Computed values

crystal & symmetry & theory & remark & calculated E$_{gap}$ [eV] \\
\hline
rhombohedral SrPtCl$_{6}$ & R$\bar{3}$m & optB88-vdW & - & 1.49 \\
rhombohedral La$_{2}$NiAlO$_{6}$ & R$\bar{3}$ & HSE & doubtful: the run may have ended in a false, metastable or unconverged electronic or spin state & 0.00 \\